compound	space group	case	functional	remark	result
In3GaP2Sb2	Pm	neutral Sb vacancy (next to 1 Ga and 3 In), 32-atom cell, from the pure elements	HSE06 hybrid DFT	doubtful: it includes the strain energy of another functional's geometry	formation energy 1.32 eV
Sc2Pd5Al	Pbam	cadmium-for-palladium substitution (next to 2 Al, 7 Pd and 4 Sc), 1 in 20	DFT (PBEsol)	-	density of states within about 0.4 eV of the Fermi level 0.547 states/eV per atom
TiSiGe	P2/c	(001) face, 6.3 Å film	r2SCAN meta-GGA	-	mean distance to the nearest neighbour 2.469 Å; distance between the film's outermost nuclei 6.177 Å; shortest distance between two atoms 2.357 Å
SrIrSi	P4/nmm	(100) surface, 6.1 Å film	r2SCAN meta-GGA	-	work function 3.04 eV
FeSi	Pm-3m	Ta substituting for Fe, 1 in 16	r2SCAN meta-GGA	-	density of states within about 0.4 eV of the Fermi level 0.360 states/eV per atom
Na2TlAs	P21/m	neutral native sodium interstitial, 32-atom cell, from the pure elements	DFT-LDA	doubtful: it includes the strain energy of another functional's geometry	formation energy -0.03 eV
V2PdAgS4	P-3m1	neutral antisite palladium on the silver sublattice, 32-atom cell	r2SCAN meta-GGA	-	mean outward shift of the defect site's first shell of neighbours -0.079 Å; largest shift of a host atom 0.079 Å
Sn3Sb4	C2/m	gallium-for-tin substitution (site 1 of 3), 1 in 18	DFT (PBEsol)	-	substitution energy 0.06 eV
Ru3CoNi2	Cm	(010) face, 5.2 Å film	BEEF-vdW	-	magnetic moment 0.41 μB/atom
LaC8	P6/mmm	-	MGGAC	-	calculated band gap 0.00 eV
Hf10Ga6C	P-31m	(10-11) face, 8.7 Å film	r²SCAN+SOC	-	density of states within about 0.2 eV of the Fermi level 0.835 states/eV per atom
LaRuSn	-	(001) thin film, about 10 Å thick (on the ordered crystal's own axes), with Ce for the outermost La	SG4	-	calculated band gap 0.00 eV
PtAgCu2	P4/mmm	palladium-for-silver substitution, 1 in 8	r²SCAN+rVV10	-	substitution energy -0.42 eV
InBiO2	P63/mmc	(10-10) face, 8.7 Å film	r²SCAN+D3(BJ)	doubtful: it includes the strain energy of another functional's geometry	surface energy 0.90 J/m2
NbW	-	(010) thin film, about 11 Å thick ({100} on the underlying cubic axes)	r2SCAN meta-GGA	-	density of states within about 0.2 eV of the Fermi level 0.898 states/eV per atom
Hf2Zr3Se4Te6	Cm	2D sheet, 1 layer	rVV10	-	density of states within about 0.2 eV of the Fermi level 0.222 states/eV per atom
MgAu2O4	C2/c	-	DD-RSH-CAM	-	calculated widest gap near the Fermi level 3.845 eV; calculated gap between filled and empty levels 3.845 eV
RuPtNi2Al2	P4mm	(110) face, 7.9 Å film	DFT (PBEsol)	-	work function 4.93 eV
Sc2As	P-62m	-	DFT (PBEsol)	-	formation energy -1.02 eV/atom
palladium silicide	P31m	indium-for-palladium substitution (11-fold site), 1 in 18	r²SCAN+rVV10	-	density of states within about 0.4 eV of the Fermi level 0.194 states/eV per atom
Ba2MgZnGe2	C2/m	-	SevenNet-0 (machine-learned potential)	-	volume 30.0 Å³/atom
TaRh2	C2/m	-	MACE-MPA-0 (machine-learned potential)	-	volume 15.4 Å³/atom
CaMo2Ge2C	P4/mmm	boron-for-carbon substitution, 1 in 4	PET-OMat-S (machine-learned potential)	-	substitution energy -0.06 eV
Hf4AlP	P4/mcc	(101) face, 6.1 Å film	PET-OMAD-S (machine-learned potential)	-	surface energy 1.94 J/m2